Co3Ni2Cu (C2/m, no. 12) by GGA-PBEsol => atomic volume 10.5 A^3/atom
MnFe2PtPd2 (C2/m, no. 12) by GGA-PBEsol => E_f -0.09 eV per atom
Ti4W5 (I4/mmm, no. 139) by EAM (force field) => G_VRH 86.23 GPa, Young's modulus E in the Hill approximation 224.6 GPa, C11 243.9 GPa, C12 166.3 GPa, C13 142.9 GPa, C33 318.0 GPa
ordered Ga0.125Al0.875P0.25As0.75 (Pm, no. 6) by PET-OMAD-S (machine-learned potential) => E_f -0.44 eV per atom
RhPd4Zn5 (P4/mmm) by MACE-MPA-0 (machine-learned potential) => bulk modulus 136 GPa
Ca2NiLi3Ga4 (P-4m2) by r2SCAN meta-GGA => atomic volume 18.7 A^3/atom
MgSc2HfN4 (P2/m, no. 10) by RPA@r2SCAN => E_f -1.82 eV per atom
MgMnRu4Ga2 (P4/mmm, no. 123), under 2.5 GPa by r2SCAN+rVV10 (remark: doubtful) => atomic volume 13.4 A^3/atom
Sn2S3Se (P-1), -3.6% biaxial strain in the (001) plane, other dimensions held by HSE06+D3(BJ) => calculated lowest direct bandgap 1.310 eV
Zn5HgSe6 (P1, no. 1) by PBEsol+D3(BJ) => calculated Eg 0.41 eV
LaAuSe2 (Pc, no. 7) by r2SCAN meta-GGA => atomic volume 31.6 A^3/atom
In2O2ClBr (Pmm2) by HSE06+D3 => calculated lowest direct bandgap 3.574 eV
K4Co7O16 (P21) by r2SCAN meta-GGA => bulk modulus 80 GPa
Sc2Sb2Se3Te3 (Imm2) by PET-OMat-S (machine-learned potential) => atomic volume 28.2 A^3/atom
NaCdI3 (R-3, no. 148) by vdW-DF2 => atomic volume 39.7 A^3/atom
CsCl-type FeSi, biaxially strained by +1.5% in the (111) plane by vdW-DF3-opt2 (remark: doubtful: the k-mesh, or the interpolation on it, may be too coarse) => DOS near EF (about ±0.2 eV) 0.343 states/eV per atom, ⟨vF⟩ 1.627 10⁵ m/s